Simulation summary

We ran hybrid DFT (HSE06) on C4VW3 (space group Amm2) and found that its density of electronic states g(E) within roughly 0.2 eV on either side of the Fermi level is 0.349 states/eV per atom.

We ran LAK on HfTaW4 (space group Cmmm) (on the lattice of TiTaW4) and found that its density of electronic states g(E) within roughly 0.2 eV on either side of the Fermi level is 0.607 states/eV per atom.

We ran WC on Mo3Sb (space group Pm-3n) and found that its density of electronic states g(E) within roughly 0.2 eV on either side of the Fermi level is 0.605 states/eV per atom.

We ran rMS-RPBEl on AgTi4Zn (space group P4/mmm) and found that its density of electronic states g(E) within roughly 0.2 eV on either side of the Fermi level is 0.661 states/eV per atom.

When RuCu (space group Pmma) is calculated with HSE12 (remark: doubtful), the density of electronic states g(E) within roughly 0.2 eV on either side of the Fermi level is 0.401 states/eV per atom and the mean carrier speed at the Fermi energy is 5.928 10⁵ m/s.

We ran r2SCAN+rVV10 on CoLaY (space group Immm) and found that its density of electronic states g(E) within roughly 0.2 eV on either side of the Fermi level is 0.820 states/eV per atom.

When A15 InNb3 (+0.5% biaxial strain in the (110) plane) is calculated with r2SCAN+SOC, the density of electronic states g(E) within roughly 0.2 eV on either side of the Fermi level is 1.446 states/eV per atom, the ΔE vs. the undeformed cell is -0.053 meV per atom and the avg. in-plane stress (+ = tension) is -0.158 GPa.

We ran r2SCAN+rVV10 on AsSc2 (space group P4/nmm) and found that its density of electronic states g(E) within roughly 0.2 eV on either side of the Fermi level is 0.747 states/eV per atom.

We ran optB86b-vdW on AgSbSn (space group Amm2) and found that its density of electronic states g(E) within roughly 0.2 eV on either side of the Fermi level is 0.378 states/eV per atom and its mean carrier speed at the Fermi energy is 9.632 10⁵ m/s.

We ran WC on IrMoSi (space group Imma) (on the lattice of MoIrAl) and found that its density of electronic states g(E) within roughly 0.2 eV on either side of the Fermi level is 0.577 states/eV per atom.

When BaIn2Sr (space group P4/mmm) is calculated with rSCAN, the density of electronic states g(E) within roughly 0.2 eV on either side of the Fermi level is 0.497 states/eV per atom and the mean carrier speed at the Fermi energy is 6.559 10⁵ m/s.

We ran DFT (PBEsol) on cubic BaFeO3 (space group Pm-3m) (-1.2% biaxial strain in the (111) plane) and found that its density of electronic states g(E) within roughly 0.2 eV on either side of the Fermi level is 0.227 states/eV per atom, its spin polarization near E_F is -24.67 %, its largest local spin magnetic moment μ_spin is 2.731 Bohr magnetons, its ΔE vs. the undeformed cell is 4.015 meV per atom and its avg. in-plane stress (+ = tension) is -4.718 GPa.